Simulation summary

[PBEsol ΔSCF on r2SCAN+rVV10 geometries] clean TiN(100), surface Ti atom (bonded to 5 N, and to O of the adsorbate; 0.1 Å below the adsorbate-free surface's top heavy atom; one of 2 alike) beside reacted CF3COOH (split into C2F3O2 (on Ti) and H (on N)), adsorbed at a surface density of 0.86 × 10¹⁴ per cm² (remark: its lab check passed, but had no case like this; other products may be lower): core-level Ti 2p3/2 binding-energy shift (relative to the substrate's own line) = 0.18 eV